DFT results

(001)-oriented TiO2 surface [Cmcm, #63] | r²SCAN | surface energy per unit area 0.56 J m-2 [observed: TiO2 (rutile, P42/mnm): mean surface energy = 2.2 J/m² (calorimetry)]
Mg4FeO5 [I4/m] | r²SCAN+U | bulk modulus B_0 168 GPa [observed: Mg0.8Fe0.2O (alloy, rock-salt, Fm-3m): bulk modulus = 158 GPa (300 K, isothermal, second-order Birch-Murnaghan fit, X-ray diffraction)]